Within r²SCAN+rVV10, monoclinic Mo5Si3Te3Se7S6 in No. 6 is found to have a ρ_calc of 4.63 g cm⁻³, an energy relative to competing phases of 37 meV atom⁻¹ and a cohesive energy of the solid of 4.36 eV atom⁻¹.

Within DFT (r2SCAN), trigonal Ti9O2N4 in No. 165 is found to have a ρ_calc of 5.17 g cm⁻³, an energy relative to competing phases of 42 meV atom⁻¹, a cohesive energy of the solid of 6.31 eV atom⁻¹ and a N(EF) of 0.42 per eV per atom.

Ca3PdP2 in Pnma was studied in DFT (r2SCAN), where its ρ_calc equals 3.53 g cm⁻³, its energy relative to competing phases equals 11 meV atom⁻¹ and its cohesive energy of the solid equals 4.06 eV atom⁻¹.

triclinic Fe3Al2Si3 in No. 2 was studied in DFT (r2SCAN), where its ρ_calc equals 5.31 g cm⁻³, its energy relative to competing phases equals -14 meV atom⁻¹ and its cohesive energy of the solid equals 4.69 eV atom⁻¹.

Within r²SCAN+rVV10, cubic Ta3Ir4In2Sb3 in No. 215 is found to have a ρ_calc of 13.22 g cm⁻³, an energy relative to competing phases of -2 meV atom⁻¹ and a cohesive energy of the solid of 6.25 eV atom⁻¹.

Within DFT-PBEsol, PaAuSn in P63/mmc is found to have a ρ_calc of 13.92 g cm⁻³, an energy relative to competing phases of 71 meV atom⁻¹ and a N(EF) of 1.66 per eV per atom.

orthorhombic ThPa3C4 in No. 65 was studied in DFT-PBEsol, where its ρ_calc equals 12.24 g cm⁻³, its energy relative to competing phases equals 16 meV atom⁻¹ and its N(EF) equals 0.80 per eV per atom.

Within DFT (r2SCAN), cubic diamond (carbon) is found to have a ρ_calc of 3.54 g cm⁻³, an energy relative to competing phases of 113 meV atom⁻¹ and a cohesive energy of the solid of 7.50 eV atom⁻¹. In the lab, C (Fd-3m) shows a density of 3.51 g/cm³ (diamond, 298 K, type I) and a cohesive energy of 7.43 eV per atom (diamond).